Calculations on the Si-O bond-breaking step in the etching of borosilicate glass by aqueous F⁻ (cluster model SiF3-OB(OH)2) (extra explicit waters: 3, etchant: 1 M, mechanism: associative) with ωB97M-V/SMD//B3LYP-D4 (remark: this method missed its lab check) yield a gas-phase electronic energy component of the Gibbs free energy of activation at 25 °C of 133.8 kJ/mol, a contribution of implicit solvation to the free energy of activation at 25 °C of -99.2 kJ/mol, a zero-point energy contribution to the Gibbs free energy of activation at 25 °C of -6.9 kJ/mol, a thermal enthalpy component of the free energy barrier at 25 °C of -8.4 kJ/mol and an entropic contribution (−TΔS‡) to the Gibbs free energy of activation at 25 °C of 18.6 kJ/mol. With r²SCAN+rVV10 on rescaled r²SCAN geometries, we obtain for H bound to the Cu vacancy in copper dialuminide (I4/mcm) (hydrogen absorbed from gaseous H2 at a site bordered by 2 Al, counting the cost of creating the vacancy by moving one Cu to its elemental phase) (remark: not checked against measurements; a site further from the vacancy may bind it more) a solution energy without ZPE correction of 1.57 eV and a solution energy with zero-point vibrational energy (ZPVE) evaluated at the r2SCAN level of 1.63 eV. Calculations on the elementary step *RuOF4 + *AlH2 → *RuOF3 + *AlH2F on the Ru(0001) surface with rev-vdW-DF2 (remark: this method puts whole depositions too far uphill) yield a reaction energy with each species adsorbed separately of -2.25 eV. Calculations on an isolated neutral Al–Rb atom pair (lowest-energy electronic state found) with scalar-relativistic r²SCAN yield an E(HOMO) at a distance of 0.5 Å of -2.34 eV, an E(HOMO) at a distance of 0.6 Å of -2.86 eV, an E(HOMO) at a distance of 0.7 Å of -3.80 eV, an E(HOMO) at a distance of 0.8 Å of -3.18 eV, an E(HOMO) at a distance of 0.9 Å of -3.09 eV and an E(HOMO) at a distance of 1 Å of -3.19 eV.